| Formula | Symmetry | System | Theory | Remark | Energy of formation [eV] |
|---|---|---|---|---|---|
| trigonal SnGeSSe3 | P3m1, no. 156 | neutral Se vacancy (site 1 of 6), 36-atom cell, from the pure elements | HSE06+D3(BJ) | doubtful: it includes the strain energy of another functional's geometry | 1.74 |
| KNaHgTe2 | I-4m2 | neutral Te-on-Hg antisite, 25-atom cell, from the pure elements | GGA-PBEsol | - | 0.95 |
| TaVMoRu | P4mm | neutral V-on-Ru antisite, 32-atom cell, from the pure elements | r²SCAN+SOC | doubtful: it includes the strain energy of another functional's geometry | 0.66 |
| cubic La4Si3 | I-43d, no. 220 | neutral N interstitial, 28-atom cell, La-rich | HSE | doubtful: it includes the strain energy of another functional's geometry | -0.77 |